Simulation summary

r2SCAN+rVV10 predicts that a Si atom (in C3H9Si; bonded to 3 C, and to O of the surface) of the adsorbed product of the step O-H* + SiMe3(NMe2) → O-SiMe3* + HNMe2 on GaAs(110), with one OH on each top Ga and one H on each top As (coverage 0.74 per nm²) (remark: the surface is metastable, as it has a lower form; the product may have lower forms) has a shortest bond length Si-C of 1.86 Å, a longest bond length Si-C of 1.88 Å, a bond length Si-O (to the surface) of 1.64 Å and a height above the adsorbate-free surface's top heavy atom of 1.5 Å.

CCSD(T)//ωB97X-D3(BJ) gives the bimolecular gas-phase insertion step SiH2 + Ti(CH3)Cl3 → Ti(SiH2Cl)(CH3)Cl2 (remark: the same calculation in ωB97M-V missed its lab check on activation energies; its basis overbinds saddles with such heavy atoms, so the barrier is probably too low) a transition-state enthalpy at 298 K (relative to the separated reactants, singlet path, step 2 of 2) of -121.1 kJ/mol.

PBEsol on HSE06 geometries gives a complex of O-site N and O-site F in cubic In2O3 (charge +1, spin 1/2, about C1 symmetry, nucleus: In with 5 O at 2.13 to 2.26 Å and 1 N at 2.20 Å, 2.2 Å from the atom with the most spin) a quadrupole coupling eQVzz/h of ¹¹⁵In of -84.3 MHz and a net spin on the atom (in its Voronoi cell) of -0.005 electrons.

rev-vdW-DF2 gives Al(CH2CHCH2)Cl2* dissociation to Al(CH2CHCH2)Cl* + Cl* on the NiAl(110) surface exposing both Al and Ni a Al-Cl distance in the transition state (breaking bond) of 4.14 Å, a magnitude of the transition state's imaginary frequency (rigid slab) of 3 cm-1, a net Bader charge on the adsorbate in the transition state of -0.47 e and a zero-point correction to the forward barrier of -0.02 eV.

optB88-vdW//r2SCAN+rVV10 gives the reaction C4H12NSi* + H2 → C4H13NSi + H* at a full inhibitor layer of bis(dimethylamino)dimethylsilane (bound by SiMe2(NMe2)2 + H* → SiC4H12N* + C2H7N; 2.3 per nm²) on hydroxylated m-ZrO2(-111) with 4.5 bridging OH/nm² (1.33 nm² periodic slab model) (remark: r2SCAN+rVV10 missed its lab check on layers' densities and losses; a higher saddle may lie on the way) an activation barrier (from the adsorbed state) of 1.91 eV and a transition-state energy (relative to the separated reactants) of 1.79 eV.

r2SCAN+rVV10 predicts that the reaction Zn-O + H2O → Zn-OH + H-O of one molecule with one Zn-O bond in Zn2SiO4 in non-crystalline form (at one 1.93 Å bond picked for a low transition state, with the attacked Zn bonded to 4 O, and the leaving O to 1 Si and 2 Zn at angles of 107° and 117° to the bond, before the molecule comes) (remark: a learned potential made the glass) has a Bader charge of the attacked Zn of 1.31 e and a Bader charge of the leaving O of -1.47 e.

r2SCAN ΔSCF on r2SCAN+rVV10 geometries gives a C atom (in C4H12N2Sn; bonded to 3 H and N; C-N 1.46 Å; one of 3 alike) of the adsorbed product of the step O-Sn(NMe2)3* + H → O-Sn(NMe2)2* + HNMe2 (earlier: Sn(NMe2)4 binds at O-H and loses NMe2 as HNMe2) on α-cristobalite SiO2(101) surface with 4.9 single silanol groups per nm² (surface coverage 0.61 nm⁻²) (remark: its lab check passed, but had no case like this; the product may have lower forms) a core-level C 1s binding energy (from the vacuum level of the adsorbate-free surface, calibrated to one measured line) of 291.37 eV.

PBEsol ΔSCF on r2SCAN+rVV10 geometries gives a C atom (in C2F3O2; bonded to 2 O and C) of reacted CF3COOH (split into C2F3O2 (on Al) and H (on O)) on clean α-Al2O3(0001) (surface coverage 0.73 nm⁻²) (remark: not checked against measurements; other products may be lower; less sure, as electrons probably drifted into a level that the hole pulls down) a core-level C 1s binding-energy shift (relative to C bonded to 2 O and C in gaseous CF3COOH) of -2.05 eV.

PBEsol + defect scattering theory gives substitutional Hf in Al (#225) a residual resistivity in the dilute limit of 5.49 μΩ cm per at.%.

r2SCAN+rVV10 predicts that the reaction RuO4 → RuO3* + O* on bare tetragonal W2N(001), of the β-Mo2N type (1.46 nm² periodic slab model) (remark: not checked against measurements; a structure isn't fully relaxed; other bonds change too; the product is barely a minimum; the slab has a lower form) has a reaction energy (from the separated reactants to the adsorbed products) of -10.42 eV.

LDA on r2SCAN+rVV10 geometries predicts that a substrate-free HfO2 film with a thickness of 6 cation layers, cut parallel to the (100) plane of the polar Pca21 crystal (polar axis: c, adsorbed HF: 1 per face, cell area: 25 Å²) (remark: not checked against measurements; sensitive to the arrangement of H) has a magnitude of the difference between its faces' vacuum levels of 0.00 eV.

RPBE predicts that C (#227) (shear plane (111), shear direction [11-2], constant isotropic confining pressure 4 GPa, all other stresses relaxed, stress and strain zeroed after pressurization) has a true shear stress (at 1.4% shear strain) of 6.77 GPa, a true shear stress (at 3.5% shear strain) of 16.6 GPa, a true shear stress (at 7% shear strain) of 32.0 GPa, a true shear stress (at 10.5% shear strain) of 46.0 GPa, a true shear stress (at 14% shear strain) of 58.4 GPa and a true shear stress (at 17.5% shear strain) of 69.2 GPa.

DFT-LDA predicts that rutile TiO2 with 2 Y_Ti and 1 V_O per 8-f.u. cell (lowest-energy configuration found, (110) film under -2% biaxial strain, space group P1, ideal rutile axes with a ≤ b, single domain, constant strain, 0 K) (remark: the same calculation in r2SCAN+rVV10 missed its lab check; for one orientation of the dopants; the cell is polar, so this may be a frozen ferroelectric's response; undoped rutile TiO2 comes out much too soft) has a lowest principal static permittivity of 14.9, a middle principal static permittivity of 36.3 and a highest principal static permittivity of 40.3.

DFT (r2SCAN) predicts that Zr3Rh5 (Cmcm) (axes b < c < a) has a lattice constant a of 8.719 Å, a lattice constant b of 7.006 Å and a lattice constant c of 8.620 Å.

r2SCAN+rVV10 gives P42/nmc tetragonal HfO2 containing 6.25% aluminum and 6.25% tantalum on the metal sites (epitaxially strained to the (001) plane of the polar phase at +2% biaxial strain, in its own lowest-energy orientation, single Hf28Al2Ta2O64 SQS) (remark: the tetragonal cell is distorted, and is tetragonal only on average) a density of 9.833 g/cm³ and an effective polar phonon frequency of 237 cm-1.

r2SCAN+rVV10 predicts that N2H4 on mono-H-terminated Ge(100)-(2×1), both dimer atoms carrying one H each (associative (non-dissociative) adsorption at 0.78 nm⁻²) has a shortest nonbonded distance from adsorbate N to surface Ge of 3.40 Å, a largest change in N-H bond length on adsorption of 0.003 Å and a largest change in N-N bond length on adsorption of -0.002 Å.